Crystal & Case & Functional & Remark & Share of the conduction band minimum on layer 5 from the bottom [%] & Share of the conduction band minimum on layer 6 from the bottom [%] \\
\hline
WS$_{2}$ 6-layer with stacking sequence AbA/BcB/CaC/BcB/AbA/BcB & sites labeled bottom to top, uppercase for anions and lowercase for cations & r2SCAN+rVV10 & not checked against measurements & 32 & 10 \\